DFT results

We ran DFT-r2SCAN on a N antisite on the Ga site in GaN (total spin moment of 1 μB in the +3 charge state and 0 μB in the +2 charge state) (remark: one charge would lose its carrier to a band; such barriers missed their lab check, and real ones can be far lower) and found that its classical hole trapping barrier from configuration-coordinate potential energy curves, defect charge +2 before capture is 0.25 eV.
When a H interstitial in HfO2 (space group Pca2_1, No. 29) (total magnetic moment 1 μB for q = 0 and 0 μB for q = -1, metastable configuration at q = 0) is calculated with HISS (remark: one charge is never the lowest (negative U); from an extrapolated curve; such barriers missed their lab check, and real ones can be far lower), the classical hole trapping barrier from configuration-coordinate potential energy curves, defect charge -1 before capture is 0.28 eV.
When a complex of a Hf-for-Si substitution and an O-site vacancy in α-quartz SiO2 (total spin moment of 0 μB in the 0 charge state and 1 μB in the -1 charge state) is calculated with DD-r2SCAN (remark: the same atoms are lower as another defect; from an extrapolated curve; such barriers missed their lab check, and real ones can be far lower), the classical electron capture barrier at charge 0 from the configuration coordinate diagram is 0.12 eV.
When interstitial O in α-Al2O3 (space group R-3c) (net spin 1 μB at charge -1 and 0 μB at charge -2) is calculated with HISS (remark: one charge is never the lowest (negative U); from an extrapolated curve; such barriers missed their lab check, and real ones can be far lower), the classical hole trapping barrier from configuration-coordinate potential energy curves, defect charge -2 before capture is 0.26 eV.
When Mg on Si's site next to a vacancy of N in beta-Si3N4 (space group P63/m) (on the N site with 3 Si neighbours at a mean 1.73 Å, net spin 0 μB at charge +1 and 1 μB at charge 0) is calculated with DFT-r2SCAN (remark: a lower electronic state was found; one charge is never the lowest (negative U); the carrier changes its orbital on the way; from an extrapolated curve; such barriers missed their lab check, and real ones can be far lower), the classical electron capture barrier at charge +1 from the configuration coordinate diagram is 0.52 eV.
When C on O's site in β-Ga2O3 (space group C2/m) (on the O site with 3 Ga neighbours at a mean 1.91 Å, net spin 0 μB at charge +4 and 1 μB at charge +3, in a metastable form at charge +4) is calculated with HISS (remark: it has rearranged away from the named sites; one charge is never the lowest (negative U); an unsure charge correction; the host also self-traps holes; such barriers missed their lab check, and real ones can be far lower), the classical hole trapping barrier from configuration-coordinate potential energy curves, defect charge +3 before capture is 0.23 eV and the Marcus activation energy for hole capture by the defect in charge state +3 is 0.22 eV.
We ran DD-r2SCAN on a complex of a Sn-for-Ga substitution and an O-site vacancy in InGaZnO4 (space group P2/m, No. 10) (cation-ordered structure, O site coordinated by 2 Ga + 2 Zn, average distance 1.99 Å, total magnetic moment 0 μB for q = +3 and 1 μB for q = +2, metastable configuration for q = +3) (remark: one charge is never the lowest (negative U); the pair isn't bound at some charges; from an extrapolated curve; such barriers missed their lab check, and real ones can be far lower) and found that its classical electron capture barrier at charge +3 from the configuration coordinate diagram is 0.20 eV.
We ran HISS on a Nb interstitial in Si (total spin moment of 3 μB in the +2 charge state and 2 μB in the +1 charge state) (remark: from an extrapolated curve; such barriers missed their lab check, and real ones can be far lower) and found that its classical electron capture barrier at charge +2 from the configuration coordinate diagram is 1.78 eV.
When P on Si's site in HfSiO4 (space group I41/amd) (net spin 1 μB at charge -2 and 0 μB at charge -3) is calculated with DFT-r2SCAN (remark: one charge is never the lowest (negative U); it has rearranged away from the named sites; one vibration describes it poorly; such barriers missed their lab check, and real ones can be far lower), the classical electron capture barrier at charge -2 from the configuration coordinate diagram is 0.51 eV, the non-radiative electron-capture barrier by Marcus theory, starting from charge state -2 is 0.12 eV and the Marcus activation energy for hole capture by the defect in charge state -3 is 1.24 eV.
When a Cr-for-Zr substitution in m-ZrO2 (total spin moment of 2 μB in the 0 charge state and 3 μB in the -1 charge state) is calculated with DFT-HSE06 (remark: the host also self-traps holes; such barriers missed their lab check, and real ones can be far lower), the classical hole trapping barrier from configuration-coordinate potential energy curves, defect charge -1 before capture is 0.07 eV and the Marcus activation energy for hole capture by the defect in charge state -1 is 0.02 eV.
We ran DFT-HSE06 on Hg on Si's site in 4H-SiC (space group P63mc) (on the hexagonal site of Si, net spin 2 μB at charge 0 and 1 μB at charge -1) (remark: the carrier changes its orbital on the way; from an extrapolated curve; such barriers missed their lab check, and real ones can be far lower) and found that its classical hole trapping barrier from configuration-coordinate potential energy curves, defect charge -1 before capture is 0.62 eV.
We ran DD-r2SCAN on a vanadium-for-In substitution in bixbyite In2O3 (space group Ia-3, No. 206) (at the In site with 6 O neighbors (average distance 2.19 Å), spin moment 1 μB in the +1 charge state and 2 μB in the 0 charge state) (remark: the carrier changes its orbital on the way; such barriers missed their lab check, and real ones can be far lower) and found that its classical electron capture barrier at charge +1 from the configuration coordinate diagram is 0.01 eV and its non-radiative electron-capture barrier by Marcus theory, starting from charge state +1 is 0.01 eV.
When a Ge-for-N substitution in AlN (total spin moment of 1 μB in the 0 charge state and 0 μB in the -1 charge state) is calculated with DFT-r2SCAN (remark: from an extrapolated curve; such barriers missed their lab check, and real ones can be far lower), the classical hole trapping barrier from configuration-coordinate potential energy curves, defect charge -1 before capture is 1.31 eV.
When a Pt-for-Hf substitution in ordered Hf0.5Zr0.5O2 (space group Pc, No. 7) (total magnetic moment 0 μB for q = -2 and 1 μB for q = -3, metastable configuration at q = -2) is calculated with DD-r2SCAN (remark: it has rearranged away from the named sites; one charge is never the lowest (negative U); the host also self-traps holes; such barriers missed their lab check, and real ones can be far lower), the classical hole trapping barrier from configuration-coordinate potential energy curves, defect charge -3 before capture is 2.10 eV and the Marcus activation energy for hole capture by the defect in charge state -3 is 0.95 eV.